Calculations on a single Mo adatom on a 1-ML pseudomorphic Cu overlayer on Ir(111) with DFT-PBEsol (remark: not checked against measurements; the adatom is metastable, as it's lower once it enters or rearranges the surface; it may sink or react before it hops; it's partly embedded in the top layer; the added element's arrangement is assumed) yield a hopping diffusion barrier in the easiest direction of 1.391 eV and a barrier for exchange with a surface atom of 0.205 eV.

With DD-PBE0 on HSE06 geometries, we obtain for the point defect S_{O} in baddeleyite-type hafnium dioxide (charge -1, spin 1/2, on the O site with 3 Hf at a mean 2.08 Å, about C1 symmetry, nucleus: Hf with 7 O at 2.06 to 2.27 Å, 3.13 Å from the atom with the most spin) a net spin on the atom (in its Voronoi cell) of 0.174 electrons.

Calculations on an O atom (bonded to 2 In and 2 Ga; 3.66 Å from the defect) at an O vacancy (charge +2; the missing O was bonded to 3 Ga; nearest metals Ga at 2.0 Å, Ga at 2.1 Å, Ga at 2.5 Å, In at 3.0 Å and Ga at 3.3 Å) in amorphous indium gallium oxide with an atomic In:Ga ratio of 1:5 with HSE06 on r2SCAN geometries (remark: such values missed their lab check; a learned potential made the glass) yield a quadrupole coupling C_Q of ¹⁷O of 2.02 MHz.

Calculations on the reaction GeCl2(g) + H* → GeHCl2* (insertion in a surface bond) at a surface Si atom on H-terminated Si(001)-(2×1) (2.36 nm² surface cell) with HSE06-D3(BJ)//r2SCAN+rVV10 with a ωB97M-V cluster correction (remark: not checked against measurements) yield an adsorption energy before reaction (negative if bound) of -0.60 eV and a reaction energy (from the separated reactants to the product) of -0.95 eV.